Computed values

We ran MACE-MPA-0 (machine-learned potential) on SnZn₃SSe₃ (#156) and found that its formation energy is -0.6 eV per atom.

When hafnium titanium nitride (Hf₂TiN₂) (#166) is calculated with PBEsol, the formation energy is -1.5 eV per atom.